First-principles data

When the gas-phase reaction Ti(CF3)(NMe2)3 → Ti(CF3)(NMe2)2 + NMe2 is calculated with ωB97M(2)//PBE0-D3(BJ) (remark: not checked against measurements; a species has a lower, rearranged form), the ΔH_diss(298 K) of the bond is 373.3 kJ mol⁻¹.
When a layer of adsorbed C2H5C5H4 on a Rh(211) slab (in-plane cell area 1.78 nm²) is calculated with r²SCAN+rVV10//rev-vdW-DF2 (remark: not checked against measurements; at best metastable in rev-vdW-DF2; a forced packing, past saturation; the slab's lower magnetic state isn't used), the E_f per adsorbate at 4.5 nm⁻² (average, referenced to CH4(g) and H2(g)) is 6.91 eV.
When the aqueous cleavage of the Si-Ge bond of SiH2(GeH3)-GeH3 (a cluster model of SiGe) by water (helped by H3PO4) (3 further explicit waters, etchant at 1 mol/L, direct path with no adduct) is calculated with LC-ωPBE-D3(BJ)/SMD//B3LYP-D4 (remark: this method missed its lab check; the change with temperature is unreliable; ωB97M-V's barriers for Ge and SiGe are far above those from measured etch rates), the log10 of the per-bond transition state theory rate in s⁻¹ at 80 °C in 1 M etchant is -10.2 and the log10 of the per-bond transition state theory rate in s⁻¹ at 160 °C in 1 M etchant is -7.7.
When the reaction Co(tmeda)Cl2* + Al* → Co(tmeda)Cl* + AlCl* on Al/Co-terminated CoAl(110) (tmeda: tetramethylethylenediamine) is calculated with r²SCAN+rVV10//rev-vdW-DF2 (remark: the same calculation in rev-vdW-DF2 missed its lab check; the energy of spin polarization is rev-vdW-DF2's; may be too high, as its change with spin is borrowed; the path may rise further; only an estimate, as no saddle converged; the slab's lower magnetic state isn't used; further bonds break past the saddle), the activation barrier from reactants adsorbed at infinite separation is 0.70 eV.